gaseous Ti(C13H21)(C7H7) (C13H21 has SMILES CC(C)(C)c1cc[c-](C(C)(C)C)c1, C7H7 has SMILES C1=CC=C[CH-]C=C1), corresponding to a hypothetical crystal of space group P21/c with a primitive cell of 4 formula units, packed as in the Zr analogue
functional: r²SCAN on geometries relaxed in each spin
energy of the S = 1 state relative to the S = 0 state: 99 kJ/mol